Relaxed structures from a DFT study of Li on Al's site in AlN (P63mc)

They can include metastable forms, forms that only their symmetry keeps from distorting, and reference structures, such as a clean host or a free molecule. Many lattices were held, and may come from another functional. Learned potentials proposed many of the starting structures, and made any amorphous part.

A supercell with the defect (79 Al, 1 Li and 80 N atoms, charge +1, net moment 1 μB), relaxed in HSE06:
160
Lattice="-12.4285 0 0 6.2142 -5.3817 9.9579 -1.5536 13.4542 0" pbc="T T T"
Al -12.493 1.838 0.038
Al -9.258 1.838 0.037
Al -6.202 1.804 0.001
Al -3.12 1.805 0.002
Al -10.875 4.488 0.003
Al -7.756 4.496 0.004
Al -4.662 4.488 0.002
Al -1.565 4.495 0.002
Al -12.429 7.161 0.002
Al -9.316 7.162 0.004
Al -6.213 7.178 0.003
Al -3.115 7.163 0.004
Al -10.872 9.794 0.036
Al -1.557 9.794 0.036
Al -7.765 9.864 0.005
Al -4.664 9.864 0.005
Al -9.261 12.592 0.038
Al -6.214 12.564 0.005
Al -3.168 12.593 0.038
N -10.875 -0.898 1.917
N -7.764 -0.892 1.91
N -4.66 -0.896 1.901
N -1.557 -0.892 1.91
N -9.316 1.796 1.909
N -6.214 1.792 1.899
N -3.106 1.793 1.9
N -0.005 1.797 1.91
N -10.876 4.483 1.9
N -7.768 4.485 1.904
N -4.66 4.485 1.904
N -1.552 4.484 1.899
N -9.32 7.174 1.905
N -6.214 7.176 1.908
N -3.108 7.175 1.904
N 0 7.176 1.9
N -10.876 9.861 1.909
N -7.768 9.868 1.905
N -4.66 9.868 1.905
N -1.552 9.861 1.909
Al -10.875 0.879 2.481
Al -7.765 0.9 2.507
Al -4.66 0.899 2.494
Al -1.557 0.901 2.508
Al -9.325 3.592 2.497
Al -6.213 3.586 2.487
Al -3.105 3.587 2.49
Al 0 3.593 2.5
Al -10.877 6.277 2.489
Al -7.767 6.279 2.492
Al -4.66 6.277 2.491
Al -1.552 6.277 2.49
Al -9.319 8.969 2.494
Al -6.214 8.971 2.491
Al -3.109 8.969 2.494
Al 0 8.966 2.506
Al -10.891 11.67 2.481
Al -7.765 11.661 2.498
Al -4.663 11.661 2.498
Al -1.537 11.67 2.481
N -9.317 -1.795 4.389
N -6.213 -1.788 4.392
N -3.108 -1.788 4.392
N -0.005 -1.795 4.389
N -7.768 0.899 4.398
N -4.66 0.898 4.392
N -1.553 0.899 4.398
N 1.552 0.903 4.389
N -9.325 3.588 4.392
N -6.214 3.583 4.386
N -3.104 3.586 4.388
N -0.001 3.59 4.395
N -7.768 6.279 4.401
N -4.661 6.278 4.401
N -1.551 6.277 4.388
N 1.551 6.277 4.388
N -9.324 8.971 4.389
N -6.214 8.972 4.401
N -3.105 8.971 4.389
N 0 8.969 4.398
Al -7.771 -0.896 4.979
Al -4.66 -0.893 4.981
Al -1.55 -0.895 4.98
Al 1.553 -0.895 4.965
Al -9.326 1.793 4.98
Al -6.213 1.791 4.982
Al -3.107 1.793 4.982
Al 0.002 1.795 4.982
Al -7.769 4.473 4.965
Al -4.659 4.473 4.963
Al -1.553 4.484 4.98
Al 1.552 4.485 4.981
Al -9.332 7.179 4.965
Al -6.214 7.176 4.961
Al -3.097 7.179 4.964
Al 0 7.175 4.979
Al -7.777 9.875 4.965
Al -4.652 9.875 4.965
Al -1.552 9.872 4.979
Al 1.551 9.872 4.979
N -6.224 -3.582 6.866
N -3.097 -3.582 6.867
N 0.001 -3.586 6.881
N 3.106 -3.586 6.881
N -7.77 -0.896 6.88
N -4.66 -0.899 6.882
N -1.551 -0.895 6.88
N 1.553 -0.895 6.873
N -6.213 1.791 6.883
N -3.107 1.792 6.882
N 0.001 1.797 6.882
N 3.106 1.793 6.88
N -7.766 4.475 6.868
N -4.661 4.474 6.867
N -1.555 4.486 6.882
N 1.555 4.487 6.883
N -9.329 7.182 6.868
N -6.214 7.178 6.905
N -3.099 7.182 6.867
N 0 7.176 6.88
Al -7.782 6.27 7.388
Al -4.646 6.27 7.387
Al -6.214 8.99 7.384
Al -6.218 -1.787 7.461
Al -3.103 -1.786 7.462
Al 0.003 -1.789 7.464
Al 3.103 -1.789 7.463
Al -7.771 0.897 7.465
Al -4.659 0.896 7.469
Al -1.551 0.899 7.467
Al 1.552 0.896 7.465
Al -6.214 3.581 7.461
Al -3.104 3.583 7.464
Al 0 3.587 7.47
Al 3.103 3.583 7.463
Al -1.55 6.278 7.462
Al 1.549 6.279 7.462
Al -3.101 8.974 7.46
Al 0 8.972 7.464
Al 3.101 8.975 7.461
N -4.662 -4.247 9.291
N -4.467 6.166 9.296
N 4.466 6.166 9.296
N -1.55 -4.481 9.367
N 1.553 -4.485 9.367
N 4.655 -4.48 9.368
N -6.22 -1.781 9.364
N -3.101 -1.78 9.366
N 0.001 -1.791 9.369
N 3.105 -1.79 9.368
N -4.659 0.897 9.371
N -1.549 0.9 9.37
N 1.55 0.896 9.37
N 4.658 0.9 9.369
N -6.214 3.582 9.368
N -3.1 3.578 9.368
N 0 3.59 9.373
N 3.099 3.578 9.368
N -1.546 6.277 9.366
N 1.546 6.278 9.366
Li -6.214 7.189 9.905
